DFT results

compound, symmetry, theory, result
CaLaCu2, Amm2, r2SCAN, elastic constant C11 64.1 GPa; elastic constant C12 44.0 GPa; elastic constant C13 43.8 GPa; elastic constant C22 56.7 GPa; elastic constant C23 30.8 GPa; elastic constant C33 50.7 GPa
K3ScSi2O7, P63/mmc, r2SCAN, elastic constant C11 189 GPa; elastic constant C12 59.1 GPa; elastic constant C13 49.9 GPa; elastic constant C33 224 GPa; elastic constant C44 45.9 GPa